We ran optB86b-vdW on an antiparallel bilayer of CaBr₂ in the CdI₂ structure undergoing interlayer sliding from AbC AcB to AbC BaC stacking (atomic planes listed from the bottom, A/B/C for anions and a/b/c for cations) (remark: not checked against measurements; sensitive to the choice of valence shells) and found that its energy per unit length of a shear soliton (FK model) is 0.395 eV/nm, its γ_DW (tensile, Frenkel-Kontorova) is 0.622 eV/nm and its width of a tensile stacking boundary according to the Frenkel-Kontorova model is 4.61 nm. When a slab of Pca2_1 Hf₀.₅Zr₀.₅O₂(001) in contact on both sides with the Si face of short-circuited CoSi₂(001) electrodes (8 cation planes thick, ordered alloy, fluorite-type CoSi2 strained to fit the film, abrupt single-domain model, polarization counted from cubic fluorite, with 1/2 F added for each outermost cation at its top interface, polarized away from the top interface) is calculated with PBEsol on r2SCAN+rVV10 geometries (remark: not checked against measurements; the electrode is strained by up to 5.1%; an electrode reconstructed; includes any change in the interface's reconstruction), the energy change from the stoichiometric interface (relative to F2 at 0 K, uncorrected) is -4.04 eV per F added. When CH3CNCH(CH2)CH2 adsorbed on Al-terminated NiAl(100) is calculated with r2SCAN+rVV10//rev-vdW-DF2 (remark: the same calculation in rev-vdW-DF2 missed its lab check), the energy of formation from CH₄(g), NH₃(g) and H₂(g) is 3.56 eV. When a Cl atom (in a molecule with no bond to the surface; bonded to Si; one of 2 alike) of intact adsorbed SiMe2Cl2 on a-SiO₂ (4.1 OH/nm²) (coverage = 0.69/nm2) is calculated with PBEsol ΔSCF on r2SCAN+rVV10 geometries (remark: its lab check passed, but had no case like this; one small patch, and a learned potential made the glass; the surface is metastable, as it has a lower form), the Cl 2p3/2 core ionization energy (relative to the vacuum level of the surface with no adsorbate, calibrated using one experimental peak) is 205.40 eV. We ran HSE06 on a C–Zn defect pair (C_{Al}–Zn_{Al}) in α-Al₂O₃ in R3̄c (charge -1, spin 1/2, about C1 symmetry, nucleus: Zn with 6 O at 1.92 to 2.20 Å, part of the defect, 2.84 Å from the atom with the most spin) (remark: the isotropic part lacks core polarization) and found that its isotropic part of the zinc-67 hyperfine coupling is 1.41 MHz and its ⁶⁷Zn anisotropic hyperfine constant b (A∥ = a + 2b) is 0.29 MHz. When a Si atom (bonded to 1 H at 1.50 Å, 2 O at 1.64 Å and 1 Si at 2.28 Å; bonded to the added H; 0.5 Å into the amorphous SiO2 from the interface) at interstitial H (charge 0; spin moment 1 μB; 0.1 Å into the Si from the interface) in a stack of Si(001) with an overlayer of SiO₂ (model 2) is calculated with HSE06 (remark: one small model of the interface), the ground-state intrinsic atomic orbital (IAO) charge on the silicon atom is 1.17 e. When a C atom (in C5H5; bonded to H and 2 C, and to Rh of the surface; one of 5 alike) of reacted RuCp2 (split into C5H5Ru (on Rh) and C5H5 (on Rh)) on bare Rh(111) (coverage 1.01 per nm²) is calculated with PBEsol ΔSCF on r2SCAN+rVV10 geometries (remark: not checked against measurements; other products may be lower), the C 1s CLS (reference: C bonded to H, 2 C and Ru in RuCp2 gas, adsorbate-free surface WF added) is -0.65 eV. When a Si dangling bond (backed by three O) with added CH3 near the interface of SiO2 on Si0.75Ge0.25(110) strained to Si (4.3 angstroms inside the SiO₂ (amorphous) from interface 2) is calculated with r²SCAN (remark: one site in one model; the site was built around H, so may be tight; a lower structure may be missing; not checked against measurements), the passivation reaction energy (negative if exothermic) exchanging atoms with graphite and H2 molecules (Fermi level at mid-gap of Si0.75Ge0.25) is -2.83 eV and the reaction energy of passivation by CH₄ with 1/2 H₂ released (negative if exothermic), E_F at mid-gap of Si₀.₇₅Ge₀.₂₅ is -1.59 eV. When an ordered monolayer of the phosphonic acid C12H11O3P (R-PO(OH)2 → RPO3H* + ½ H2, R = biphenyl-4-yl) on bare Pt(111) surface (1-molecule cell, 3.75 molecules/nm²) is calculated with BEEF-vdW on rev-vdW-DF2 geometries (remark: not checked against measurements), the reaction energy per molecule relative to the uncoated surface and gas-phase molecules (negative = favorable) is -0.93 eV and the WF of the uncoated surface is 5.92 eV. When a Ga atom (with a share of the trapped electrons; neighbours O at 1.89, 1.92 and 2.00 Å; nearest metal In at 2.75 Å; 1.61 Å from the defect) at an O vacancy with one H 2.3 Å away (charge -1; as H on metal; the missing O was bonded to 1 In, 2 Ga and 1 Zn; the metals nearest to the vacant site are Ga at 1.6 Å, In at 1.7 Å, Ga at 2.5 Å, Zn at 2.6 Å and In at 3.7 Å) in a-InGaZnO (In:Ga:Zn = 1:2:1) is calculated with HSE06 on r2SCAN geometries (remark: such values missed their lab check; a learned potential made the glass; metals trap two of the electrons, and in HSE06 such forms are almost never as stable as charge +1), the ⁷¹Ga quadrupolar coupling constant C_Q is -23.1 MHz and the quadrupolar asymmetry parameter η_Q is 0.86. We ran RPBE on r2SCAN geometries on solute Ni atoms in TiSi₂ in Cmcm (rich limits from the elemental reference phases or the onset of spontaneous vacancy formation, neglecting secondary compound phases) (remark: not checked against measurements) and found that its Q_int (equilibrium, Ti-rich, from the most stable site) is 4.35 eV and its Q_int (equilibrium, Si-rich, from the most stable site) is 3.66 eV. When As on Si's site next to P on Si's site in 4H-SiC in P63mc (4H polytype, charge 0, on the Si site with 4 C at 1.88 to 1.89 Å and the Si site with 4 C at 1.89 to 1.90 Å, atom: C with 1 P at 1.67 Å and 2 Si at 1.83 Å, 1.7 Å from the defect) is calculated with r2SCAN ΔSCF (remark: such values missed their lab check), the C 1s core-level shift relative to the same site in the perfect crystal is -0.96 eV, the ΔE_B(C 1s) relative to the perfect-crystal C site average is -0.99 eV, the initial-state contribution to the C 1s core-level shift relative to the same site in the perfect crystal is -0.47 eV and the screening contribution to the C 1s binding-energy shift with respect to the corresponding site in the pristine crystal is -0.49 eV.